DFT results

| Crystal | Symmetry | Method | Conduction-band effective mass [mₑ] |
|---|---|---|---|
| IrNaTe₂ | P3̄m1, no. 164 | HLE17 | 0.27 |